{"compound": "I-42m Cu₂CdSiTe₄(103)/P6₃/mmc WS₂(0001) heterostructure", "method": "r2SCAN+rVV10 with HSE06 band edges", "valence band offset of the film with respect to the substrate [eV]": 0.666, "conduction band offset of the film with respect to the substrate [eV]": 0.302}